[MACE-MPA-0 (machine-learned potential)] NiAs-type ScTe (space group P63/mmc), Mo substituting for Sc, 1 in 24: substitution energy = 3.35 eV
[MACE-MPA-0 (machine-learned potential)] TiTaW₂Co₁₂ (space group Amm2), substitutional Hf on the W site (site 1 of 2), 1-in-4 replacement: substitution energy = -0.75 eV
[MS0] NaH₄O₂I (space group P1̄), substitutional Te on the I site, 1-in-6 replacement (remark: doubtful: it includes the strain energy of another functional's geometry): substitution energy = 2.42 eV
[N12] Cs2ZnP2Se6 (space group P-1), As substituting for Se (site 1 of 6), 1 in 24 (remark: doubtful: it includes the strain energy of another functional's geometry): substitution energy = 1.58 eV
[GGA-PBEsol] YNiZn₄ (space group P6̄m2), substitutional Cd on the Zn site (6-fold site), 1-in-24 replacement: substitution energy = 0.53 eV
[PET-OMat-S (machine-learned potential)] NbSiSe (space group P4/nmm), Ga substituting for Si, 1 in 8 (remark: doubtful: it includes the strain energy of another functional's geometry): substitution energy = 0.51 eV
[BEEF-vdW] ScAgSe₂ (space group R3m), substitutional Te on the Se site (6-fold site), 1-in-14 replacement (remark: doubtful: it includes the strain energy of another functional's geometry): substitution energy = 0.63 eV
[r2SCAN+D3(BJ)] γ-GaSe (space group R3m), substitutional Te on the Se site (site 2 of 2), 1-in-14 replacement: substitution energy = 0.64 eV
[HSE06 hybrid DFT] Ti₄Co₇Ge₆ (space group Im3̄m), substitutional Re on the Ti site, 1-in-8 replacement: substitution energy = 2.78 eV
[r2SCAN meta-GGA] SrIr₅Zn₇ (space group C2), substitutional Al on the Zn site (next to 4 Ir and 6 Zn), 1-in-14 replacement: substitution energy = -0.75 eV
[r2SCAN+SOC] TiRh₃ (space group Pm3̄m), substitutional Sc on the Ti site, 1-in-8 replacement: substitution energy = 0.18 eV
[vdW-DF] MgHg₂Zn₂Se₅ (space group I4̄m2), substitutional Cu on the Zn site, 1-in-10 replacement (remark: doubtful: it includes the strain energy of another functional's geometry): substitution energy = 1.76 eV
[MACE-MPA-0 (machine-learned potential)] TaRe3S4Te4 (space group R3m), Sb substituting for S (next to 3 Re), 1 in 16: substitution energy = 1.65 eV
[AM05] Tl2PdCl3Br (space group Amm2), Pb substituting for Tl, 1 in 8 (remark: doubtful: it includes the strain energy of another functional's geometry): substitution energy = 0.31 eV
[vdW-DF-cx] 2H-YCuO2 (space group P63/mmc), Cd substituting for Cu, 1 in 8 (remark: doubtful: it includes the strain energy of another functional's geometry): substitution energy = 1.05 eV
[r2SCAN meta-GGA] Zr₂Ni₂Au (space group P4/mbm), substitutional W on the Zr site, 1-in-12 replacement: substitution energy = 2.16 eV
[r2SCAN meta-GGA] WMoS3Se (space group Pmc21), Sb substituting for S (site 3 of 3), 1 in 12 (remark: doubtful: it includes the strain energy of another functional's geometry): substitution energy = 2.60 eV
[HSE06 hybrid DFT] tetragonal Fe₂B, substitutional Al on the B site, 1-in-8 replacement (remark: doubtful: it includes the strain energy of another functional's geometry): substitution energy = 1.41 eV
[MACE-MPA-0 (machine-learned potential)] 1T-SnSe2 (space group P-3m1), Ir substituting for Sn, 1 in 9 (remark: doubtful: it includes the strain energy of another functional's geometry): substitution energy = 0.20 eV
[GGA-PBEsol] KAuBr6 (space group P-1), Sr substituting for K, 1 in 4: substitution energy = -1.89 eV
[HSE06 hybrid DFT] Pd₂ZnIn (space group P4/mmm), substitutional Hg on the In site, 1-in-8 replacement: substitution energy = 0.55 eV
[HSE06 hybrid DFT] Sr3Sn2O7 (space group Cmcm), Te substituting for Sn, 1 in 4 (remark: doubtful: it includes the strain energy of another functional's geometry): substitution energy = 3.32 eV
[MS1] ZrTi3N4 (space group I4/mmm), C substituting for N (next to 4 Ti and 2 Zr), 1 in 16 (remark: doubtful: it includes the strain energy of another functional's geometry): substitution energy = 1.54 eV
[SevenNet-l3i5 (machine-learned potential)] LaYRuPd (space group F4̄3m), substitutional Co on the Ru site, 1-in-8 replacement: substitution energy = 0.39 eV
[BEEF-vdW] In3Se4 (space group R-3m), Co substituting for In (3-fold site), 1 in 12 (remark: doubtful): substitution energy = 1.27 eV
[r2SCAN meta-GGA] NiCuGa4 (space group Fmmm), Zn substituting for Ni, 1 in 4: substitution energy = 1.11 eV
[vdW-DF3-opt2] Y₂NiGe₆ (space group Pm), substitutional Hf on the Y site (10-fold site), 1-in-8 replacement (remark: doubtful: it includes the strain energy of another functional's geometry): substitution energy = 1.03 eV
[GGA-PBEsol] MgCr₃VS₈ (space group R3m), substitutional Pb on the Cr site, 1-in-6 replacement: substitution energy = 1.72 eV
[SOGGA] LiNbO2 (space group R3m), Ta substituting for Nb, 1 in 13 (remark: doubtful: it includes the strain energy of another functional's geometry): substitution energy = 0.12 eV
[r2SCAN+SOC] MoP2 (space group Cmc21), Au substituting for Mo, 1 in 12 (remark: doubtful: it includes the strain energy of another functional's geometry): substitution energy = 3.99 eV
[GGA-PBEsol] Rb2VAs2 (space group Ibam), Bi substituting for V, 1 in 6 (remark: doubtful: it relaxed to a cell whose proportions differ from the given one's by over 8%): substitution energy = 0.69 eV
[HSE06 hybrid DFT] Ti3WAl2 (space group P4/mmm), Mo substituting for W, 1 in 4: substitution energy = -0.28 eV